DFT results

CoPd₂CuSn₄ (space group P3m1, no. 156) by AM05 -> DOS within ~0.2 eV of EF 0.576 states/eV per atom
silver tetracyanoborate (AgBC₄N₄) (space group P4̄3m, no. 215) by r2SCAN -> volume 18.9 A^3/atom
KScSeTe (space group R3m, no. 160) by r2SCAN -> enthalpy of formation -1.67 eV/atom
MgLuCu₂ (space group Cmcm, no. 63) by PBEsol -> minimum optical phonon frequency ω_min at the Γ point (imaginary modes negative) 57.94 cm^-1